Calculated properties

Q: What does PBEsol give for a (100) slab of tetragonal HfZrCN in I-4m2, No. 119 (thickness t = 6.9 Å)?
A: The surface energy σ is 1.7 J/m^2.

Task: estimate the PET-OMat-S (machine-learned potential) result for the (100) surface of CsGaH4 in Pnma (9.9 Å film) (remark: doubtful: the cells may differ in a second way, such as a distortion that only some of them made, so their differences needn't come from the stated change).
Answer: surface energy σ 0.1 J/m^2